An Ag<sub>Ni</sub> center in Ca<sub>3</sub>PtPd<sub>2</sub>Ni<sub>6</sub> (C2/m) (1-in-18 replacement) was studied in r²SCAN, where its substitutional energy equals 0.15 eV.
A Zr<sub>Bi</sub> center in a sheet of Bi<sub>2</sub>Sb<sub>2</sub>S<sub>3</sub>Te<sub>3</sub> (1-in-4 replacement) was studied in HSE (remark: doubtful: it includes the strain energy of another functional's geometry), where its substitutional energy equals -2.71 eV.
Within r²SCAN+rVV10, a Cu<sub>Ni</sub> center (site 3 of 4) in Sc<sub>2</sub>Ni<sub>9</sub>Ga (P4/mmm) (1-in-36 replacement) (remark: doubtful: it includes the strain energy of another functional's geometry) is found to have a substitutional energy of 0.16 eV.
Mg substituting for Ge (site 1 of 2) in GeS2 (Fdd2) (1 in 12) was studied in HSE (remark: doubtful: it includes the strain energy of another functional's geometry), where its substitutional energy equals 1.29 eV.